Simulation summary

| formula | symmetry | theory | gravimetric heat capacity at constant volume (298 K) [J/g·K] |
|---|---|---|---|
| V2O3F | Amm2 | r2SCAN+U | 0.667 |